Simulation summary

At the ωB97M-V/SMD//B3LYP-D4 with no outer waters level, [Cu(C$_2$H$_3$O$_2$)(OH)]⁻ dissolved in water (linear, singlet, ligand bound by 1 carboxyl O; ligand, in any protonation state: acetate) shows a Cu-O(carboxyl) bond order (Wiberg) of 0.24 and a Wiberg bond index (WBI) between Cu and the hydroxo ligand of 0.30. According to ωB97M-V/SMD//B3LYP-D4 with no outer waters, the aqueous [Cu(CHO$_2$)(H$_2$O)$_2$] complex (distorted T-shaped, singlet, ligand bound by 1 carboxyl O; ligand, in any protonation state: formate) has a Cu-O(carboxyl) bond order (Wiberg) of 0.23, a min. Cu–O(aqua) Wiberg bond order (WBO) of 0.06 and a maximum Cu–OH₂ Wiberg bond index of 0.17. According to ωB97M-V/SMD//B3LYP-D4 with no outer waters, the aqueous [Cu(C$_2$H$_4$NO$_2$)(OH)(H$_2$O)$_2$] complex (square pyramidal, doublet, ligand bound by 1 amine N and 1 carboxyl O; ligand, in any protonation state: glycinate) has a Cu-O(carboxyl) bond order (Wiberg) of 0.20, a Wiberg bond order of the Cu–N(amine) bond of 0.24, a Wiberg bond index (WBI) between Cu and the hydroxo ligand of 0.32, a min. Cu–O(aqua) Wiberg bond order (WBO) of 0.05 and a maximum Cu–OH₂ Wiberg bond index of 0.14. At the ωB97M-V/SMD//B3LYP-D4 with no outer waters level, the aqueous [Cu(C$_4$H$_2$O$_4$)(H$_2$O)$_3$] complex (square pyramidal, doublet, ligand bound by 2 carboxyl O; ligand, in any protonation state: maleate) shows a Cu-O(carboxyl) bond order (Wiberg) of 0.25, a min. Cu–O(aqua) Wiberg bond order (WBO) of 0.07 and a maximum Cu–OH₂ Wiberg bond index of 0.15.